Ag2 Be1 Si1 Te4 in I-42m | GGA-PBEsol | energy of formation: -0.06 eV per atom